Calculated properties

Q: What does a collision-limit estimate on PBE0-D3(BJ) with Lindemann falloff give for the gas-phase reaction CH3C(CH2)NCH2 → CH3CCH2 + CH2N (remark: not checked against measurements)?
A: The log10(k_max / s⁻¹) at 300 °C in 100 Pa N2, with k_max an upper bound on the rate constant is -12.3.

Q: What does a collision-limit estimate on r2SCAN-D4//PBE0-D3(BJ) with Lindemann falloff give for the gas-phase reaction PtO2 → PtO + O (remark: not checked against measurements)?
A: The log10(k_max / s⁻¹) at 300 °C in 100 Pa N2, with k_max an upper bound on the rate constant is -32.5.

Task: estimate the a collision-limit estimate on r2SCAN-D4//PBE0-D3(BJ) with Lindemann falloff result for the gas-phase reaction TaCp(CO)4 → TaCp(CO)3 + CO (remark: not checked against measurements; a ground state's spin is unsure; the products need a change of spin).
Answer: log10(k_max / s⁻¹) at 300 °C in 100 Pa N2, with k_max an upper bound on the rate constant -2.2

Task: estimate the a collision-limit estimate on CCSD(T)//PBE0-D3(BJ) with Lindemann falloff result for the gas-phase reaction MoOCl3 → MoCl3 + O (remark: not checked against measurements).
Answer: log10(k_max / s⁻¹) at 300 °C in 100 Pa N2, with k_max an upper bound on the rate constant -36.6

Q: What does a collision-limit estimate on ωB97M-V//PBE0-D3(BJ) with Lindemann falloff give for the gas-phase reaction Sc(Me-amd)Cp2 → Sc(Me-amd)Cp + Cp (Me-amd: N,N'-dimethylacetamidinate) (remark: not checked against measurements)?
A: The log10(k_max / s⁻¹) at 300 °C in 100 Pa N2, with k_max an upper bound on the rate constant is -16.0.

Q: What does a collision-limit estimate on r2SCAN-D4//PBE0-D3(BJ) with Lindemann falloff give for the gas-phase reaction Mo(CH2CHCH2)Cp(CO)2 → MoCp(CO)2 + CH2CHCH2 (remark: not checked against measurements; a ground state's spin is unsure)?
A: The log10(k_max / s⁻¹) at 300 °C in 100 Pa N2, with k_max an upper bound on the rate constant is -8.1.

Task: estimate the a collision-limit estimate on PBE0-D3(BJ) with Lindemann falloff result for the gas-phase reaction Pt(PF3)4 → Pt(PF3)3 + PF3 (remark: not checked against measurements).
Answer: log10(k_max / s⁻¹) at 300 °C in 100 Pa N2, with k_max an upper bound on the rate constant 6.6

Q: What does a collision-limit estimate on CCSD(T)//PBE0-D3(BJ) with Lindemann falloff give for the gas-phase reaction Cu(P(CH3)3)(acac) → Cu(acac) + P(CH3)3 (acac: acetylacetonate) (remark: not checked against measurements)?
A: The log10(k_max / s⁻¹) at 300 °C in 100 Pa N2, with k_max an upper bound on the rate constant is 1.8.

Task: estimate the a collision-limit estimate on CCSD(T)//PBE0-D3(BJ) with Lindemann falloff result for the gas-phase reaction Al(N(CH3)2)2Cp → Al(N(CH3)2)(CH3N)Cp + CH3 (remark: not checked against measurements).
Answer: log10(k_max / s⁻¹) at 300 °C in 100 Pa N2, with k_max an upper bound on the rate constant -11.9

Task: estimate the a collision-limit estimate on r2SCAN-D4//PBE0-D3(BJ) with Lindemann falloff result for the gas-phase reaction RuOF4 → RuOF3 + F (remark: not checked against measurements).
Answer: log10(k_max / s⁻¹) at 300 °C in 100 Pa N2, with k_max an upper bound on the rate constant -12.1

Q: What does a collision-limit estimate on CCSD(T)//PBE0-D3(BJ) with Lindemann falloff give for the gas-phase reaction MoO2Cl2 → MoO2Cl + Cl (remark: not checked against measurements)?
A: The log10(k_max / s⁻¹) at 300 °C in 100 Pa N2, with k_max an upper bound on the rate constant is -20.5.

Q: What does a collision-limit estimate on r2SCAN-D4//PBE0-D3(BJ) with Lindemann falloff give for the gas-phase reaction RhCl(CO)2 → Rh(CO)2 + Cl (remark: not checked against measurements)?
A: The log10(k_max / s⁻¹) at 300 °C in 100 Pa N2, with k_max an upper bound on the rate constant is -17.1.

Task: estimate the a collision-limit estimate on ωB97M-V//PBE0-D3(BJ) with Lindemann falloff result for the gas-phase reaction Hf(CH3O)(MeCp)2(CH3) → Hf(CH3O)(MeCp)2 + CH3 (remark: not checked against measurements).
Answer: log10(k_max / s⁻¹) at 300 °C in 100 Pa N2, with k_max an upper bound on the rate constant -6.8

Task: estimate the a collision-limit estimate on ωB97M-V//PBE0-D3(BJ) with Lindemann falloff result for the gas-phase reaction IrH(PF3)4 → IrH(PF3)3 + PF3 (remark: not checked against measurements).
Answer: log10(k_max / s⁻¹) at 300 °C in 100 Pa N2, with k_max an upper bound on the rate constant 5.0

Task: estimate the a collision-limit estimate on ωB97M-V//PBE0-D3(BJ) with Lindemann falloff result for the gas-phase reaction Ti(CH3)2Cp2 → Ti(CH3)Cp2 + CH3 (remark: not checked against measurements).
Answer: log10(k_max / s⁻¹) at 300 °C in 100 Pa N2, with k_max an upper bound on the rate constant 4.1

Q: What does a collision-limit estimate on CCSD(T)//PBE0-D3(BJ) with Lindemann falloff give for the gas-phase reaction Rh(MeCp)(chd) → Rh(cyclo[CH2CHCHCHCHCH])(MeCp) + H (chd: 1,3-cyclohexadiene) (remark: not checked against measurements)?
A: The log10(k_max / s⁻¹) at 300 °C in 100 Pa N2, with k_max an upper bound on the rate constant is -14.7.

Task: estimate the a collision-limit estimate on CCSD(T)//PBE0-D3(BJ) with Lindemann falloff result for the gas-phase reaction WOBr3 → WBr3 + O (remark: not checked against measurements).
Answer: log10(k_max / s⁻¹) at 300 °C in 100 Pa N2, with k_max an upper bound on the rate constant -45.2

Task: estimate the a collision-limit estimate on ωB97M(2)//PBE0-D3(BJ) with Lindemann falloff result for the gas-phase reaction Al(C2H5)2(MeCp) → Al(C2H5)(MeCp)(CH2) + CH3 (remark: not checked against measurements).
Answer: log10(k_max / s⁻¹) at 300 °C in 100 Pa N2, with k_max an upper bound on the rate constant -12.7

Task: estimate the a collision-limit estimate on PBE0-D3(BJ) with Lindemann falloff result for the gas-phase reaction CH2CHCHCCH2 → CH2CHCCCH2 + H (remark: not checked against measurements).
Answer: log10(k_max / s⁻¹) at 300 °C in 100 Pa N2, with k_max an upper bound on the rate constant -14.2

Q: What does a collision-limit estimate on ωB97M-V//PBE0-D3(BJ) with Lindemann falloff give for the gas-phase reaction NbBr4 → NbBr3 + Br (remark: not checked against measurements)?
A: The log10(k_max / s⁻¹) at 300 °C in 100 Pa N2, with k_max an upper bound on the rate constant is -13.0.

Task: estimate the a collision-limit estimate on CCSD(T)//PBE0-D3(BJ) with Lindemann falloff result for the gas-phase reaction Al(C2H5)2(EtCp) → Al(C2H5)2 + EtCp (remark: not checked against measurements).
Answer: log10(k_max / s⁻¹) at 300 °C in 100 Pa N2, with k_max an upper bound on the rate constant -9.5

Task: estimate the a collision-limit estimate on ωB97M(2)//PBE0-D3(BJ) with Lindemann falloff result for the gas-phase reaction SiH3I → SiH3 + I (remark: not checked against measurements).
Answer: log10(k_max / s⁻¹) at 300 °C in 100 Pa N2, with k_max an upper bound on the rate constant -14.6

Task: estimate the a collision-limit estimate on CCSD(T)//PBE0-D3(BJ) with Lindemann falloff result for the gas-phase reaction CH3NC(CH3)NCO → CH3C(N)NCO + CH3 (remark: not checked against measurements).
Answer: log10(k_max / s⁻¹) at 300 °C in 100 Pa N2, with k_max an upper bound on the rate constant -11.2

Q: What does a collision-limit estimate on PBE0-D3(BJ) with Lindemann falloff give for the gas-phase reaction CH3CH(CH3)NH2 → CH3CHNH2 + CH3 (remark: not checked against measurements)?
A: The log10(k_max / s⁻¹) at 300 °C in 100 Pa N2, with k_max an upper bound on the rate constant is -10.6.